Simulation summary

According to DFT-r2SCAN, Pt2Cu2P (space group Ccc2, no. 37) has a resistivity–mean free path product along the worst axis of 24.9 ×10⁻¹⁶ Ω m².
According to DFT-r2SCAN, ZnGa8Al2 (space group P4/mmm, no. 123) has a resistivity–mean free path product along the worst axis of 9.74 ×10⁻¹⁶ Ω m².
According to r2SCAN+rVV10, Y3ZnTe (space group C2/m) has a resistivity–mean free path product along the worst axis of 120 ×10⁻¹⁶ Ω m².
At the r2SCAN+U level, AlCrAsO6 (space group P-31c, no. 163) shows a resistivity–mean free path product along the worst axis of 65.8 ×10⁻¹⁶ Ω m² and a spin polarization P of the electric current of 100 %.
According to DFT-r2SCAN, Sc5Tl6 (space group Immm) has a resistivity–mean free path product along the worst axis of 36.8 ×10⁻¹⁶ Ω m².
At the DFT-r2SCAN level, ZrRu2 (space group P63/mmc) shows a resistivity–mean free path product along the worst axis of 17.6 ×10⁻¹⁶ Ω m².
At the DFT-r2SCAN level, LaRuIn5 (space group P4/mmm, no. 123) shows a resistivity–mean free path product along the worst axis of 24.5 ×10⁻¹⁶ Ω m².
According to DFT-r2SCAN, BaNi12P6 (space group R-3m, no. 166) has a resistivity–mean free path product along the worst axis of 23.1 ×10⁻¹⁶ Ω m².
According to DFT-r2SCAN, CaCrNb2N4 (space group Cmcm, no. 63) has a resistivity–mean free path product along the worst axis of 160 ×10⁻¹⁶ Ω m².
According to DFT-r2SCAN, ScHfN2 (space group R-3m) has a resistivity–mean free path product along the worst axis of 11.2 ×10⁻¹⁶ Ω m².
At the DFT-r2SCAN level, Pd5Pt2Zn4 (space group C2/m) shows a resistivity–mean free path product along the worst axis of 20.0 ×10⁻¹⁶ Ω m².
At the DFT-r2SCAN level, Sc4MnAl3 (space group Pmmm, no. 47) shows a resistivity–mean free path product along the worst axis of 54.7 ×10⁻¹⁶ Ω m².
According to DFT-r2SCAN, Y3Ga2Ge3 (space group I4cm, no. 108) has a resistivity–mean free path product along the worst axis of 33.3 ×10⁻¹⁶ Ω m².
According to DFT-r2SCAN, Ca3Pd3Cu (space group Cmcm) has a resistivity–mean free path product along the worst axis of 22.5 ×10⁻¹⁶ Ω m².
According to DFT-r2SCAN, TaNb4V (space group P4/mmm, no. 123) has a resistivity–mean free path product along the worst axis of 12.6 ×10⁻¹⁶ Ω m².
According to DFT-r2SCAN, Y3AsS2 (space group Immm, no. 71) has a resistivity–mean free path product along the worst axis of 14.6 ×10⁻¹⁶ Ω m².
At the DFT-r2SCAN level, Fe7Ni3 (space group C2/m, no. 12) shows a resistivity–mean free path product along the worst axis of 12.1 ×10⁻¹⁶ Ω m² and a spin polarization P of the electric current of 82 %.
According to DFT-r2SCAN, Li2Sc2PdPtAl2 (space group P-4m2, no. 115) has a resistivity–mean free path product along the worst axis of 13.3 ×10⁻¹⁶ Ω m².
According to DFT-r2SCAN, YSc3Al4 (space group Pmma, no. 51) has a resistivity–mean free path product along the worst axis of 24.7 ×10⁻¹⁶ Ω m².
According to DFT-r2SCAN, CaCu2Al5 (space group Immm, no. 71) has a resistivity–mean free path product along the worst axis of 19.7 ×10⁻¹⁶ Ω m².
According to DFT-r2SCAN, Sr2HfNbO6 (space group C2/m, no. 12) has a resistivity–mean free path product along the worst axis of 58.6 ×10⁻¹⁶ Ω m².
According to r2SCAN+rVV10, ThAsTe (space group P4/nmm, no. 129) has a resistivity–mean free path product along the worst axis of 408 ×10⁻¹⁶ Ω m².
At the DFT-r2SCAN level, La4CoAu2 (space group C2/m, no. 12) shows a resistivity–mean free path product along the worst axis of 29.3 ×10⁻¹⁶ Ω m².
At the DFT-r2SCAN level, CrZn2Ga (space group P4/mmm, no. 123) shows a resistivity–mean free path product along the worst axis of 19.8 ×10⁻¹⁶ Ω m².
At the DFT-r2SCAN level, Y7Pd2Te2 (space group Imm2, no. 44) shows a resistivity–mean free path product along the worst axis of 97.2 ×10⁻¹⁶ Ω m² and a spin polarization P of the electric current of 20 %.
According to DFT-r2SCAN, Ba5Mg4Ag4 (space group I4/m, no. 87) has a resistivity–mean free path product along the worst axis of 32.9 ×10⁻¹⁶ Ω m².
At the DFT-r2SCAN level, HoPdGa2 (space group Cmcm) shows a resistivity–mean free path product along the worst axis of 17.0 ×10⁻¹⁶ Ω m².
According to DFT-r2SCAN, Ag2Au2Zn3 (space group C2/m, no. 12) has a resistivity–mean free path product along the worst axis of 11.4 ×10⁻¹⁶ Ω m².
At the DFT-r2SCAN level, TiSiAs (space group P4/nmm) shows a resistivity–mean free path product along the worst axis of 43.5 ×10⁻¹⁶ Ω m².
According to DFT-r2SCAN, SrCaLa2Co (space group P4/mmm) has a resistivity–mean free path product along the worst axis of 33.1 ×10⁻¹⁶ Ω m².
According to DFT-r2SCAN, La2Pd5Ga3 (space group Ibam, no. 72) has a resistivity–mean free path product along the worst axis of 26.3 ×10⁻¹⁶ Ω m².
At the DFT-r2SCAN level, CrCo5 (space group C2/m, no. 12) shows a resistivity–mean free path product along the worst axis of 9.29 ×10⁻¹⁶ Ω m² and a spin polarization P of the electric current of 0.0 %.